First-principles data

bare, unpassivated (10-10) GaN, surface Ga atom (bonded to 3 N, and to F of the adsorbate; level with the adsorbate-free surface's top heavy atom) beside reacted HF (split into F (on Ga) and H (on N)), adsorption density 1.01 nm⁻²
functional: r2SCAN+rVV10
remark: other products may be lower
smallest bond length d(Ga–N): 1.93 Å
longest Ga–N bond length: 1.95 Å
Ga–F bond length to the adsorbate: 1.77 Å